Simulation summary

Task: estimate the MACE-MPA-0 (machine-learned potential) result for La2MgBaO5 in Immm.
Answer: volume per atom 15.8 Å3/atom

Task: estimate the HSE06 hybrid DFT result for Ag2GeS2Te in Imm2.
Answer: formation energy from the elements -0.26 eV/atom

Task: estimate the SOGGA result for Zn3Cu13 in P-6m2.
Answer: N(E) within ~0.4 eV of EF 0.288 states/eV per atom

Q: What does HLE16 give for MgNaRbO2(001) surface in C2/c (9.3 Å thick)?
A: The electron affinity χ is 1.37 eV.

Task: estimate the HSE06 hybrid DFT result for B2NP in Pmn2_1 (remark: doubtful).
Answer: electron band mass 0.65 m0

Q: What does DFT (PBEsol) give for Ag4Au4Pt in I4/mmm?
A: The bulk modulus B0 is 158 GPa.

Q: What does DFT-LDA give for a free-standing 2D crystal of CdGeBr4 in C2/m (thickness of 2 layers)?
A: The calculated lowest direct bandgap is 2.678 eV.

Q: What does DFT (PBEsol) give for a neutral Pd interstitial in PdIrCs2O6 in P-3m1 (30-atom host supercell) (remark: not the ground state)?
A: The total spin moment ms of the cell is 5 μ_B and the largest local magnetic moment (spin contribution) is 0.718 μ_B.

Task: estimate the r2SCAN meta-GGA result for the (001) surface of SrCa3Rh in P-1 (7.0 Å film).
Answer: surface energy per unit area 0.50 J/m2

Task: estimate the HSE06 hybrid DFT result for Cu4Ag in I4/mmm.
Answer: N(E) within ~0.2 eV of EF 0.230 states/eV per atom

Task: estimate the DFT-LDA result for L21 Co2FeGe.
Answer: N(E) within ~0.4 eV of EF 1.282 states/eV per atom, spin polarization near the Fermi level -66.00 % and largest local magnetic moment (spin contribution) 2.589 μ_B

Q: What does rMS-RPBEl give for Nb substituting for Zr (site 3 of 3) in Zr3SSe3Te2 in P3m1 (1 in 12) (remark: doubtful: it includes the strain energy of another functional's geometry)?
A: The substitution energy E_sub is 2.55 eV.

Q: What does PET-OMat-S (machine-learned potential) give for In2AlAs3 in Cmc2_1?
A: The bulk modulus B0 is 54 GPa.

Q: What does vdW-DF-cx give for Zn11Ca3 in Immm?
A: The volume per atom is 17.8 Å3/atom.

Q: What does DFT-LDA give for Cr2WTiN2(110) surface in P4mm (6.2 Å thick) (remark: doubtful: it includes the strain energy of another functional's geometry)?
A: The surface energy per unit area is 2.48 J/m2.

Task: estimate the HSEsol result for Ru2Mg2P(100) surface in P4/mbm (6.0 Å thick) (remark: doubtful).
Answer: N(E) within ~0.2 eV of EF 0.244 states/eV per atom